hydroxylated α-cristobalite SiO2(101) (single silanols, 4.9 OH/nm²), band of the O-H stretch of OH bonded to Hf and Si (one mode per cell) at the reacting site before the step Hf-O-H* + SiMe3(NMe2) → Hf-O-SiMe3* + HNMe2 (earlier: HfCl4 binds at O-H and loses Cl as HCl, then H2O replaces the grafted group's Cl with OH, releasing HCl (three times)), lateral cell size 1.6 nm²; rev-vdW-DF2 (remark: such values missed their lab check in r2SCAN+rVV10); band position (harmonic approximation): 3574 1/cm
aminated m-HfO2(001) surface with bridging NH2 and bridging OH coverages of 3.8 and 3.8 nm⁻², respectively, O atom (in C6O6W; bonded to C, and to 2 Hf of the surface) of reacted W(CO)6 (turned into C6H2NO6W (with NH2 from the slab, on Hf)), θ = 0.95 nm⁻²; r2SCAN+rVV10 (remark: the surface is metastable, as it has a lower form; other products may be lower); O-C bond distance: 1.31 Å; minimum O–Hf bond distance to the substrate: 2.24 Å; d_max(O–Hf) to the surface: 2.27 Å; vertical distance above the highest heavy atom of the adsorbate-free surface: -0.1 Å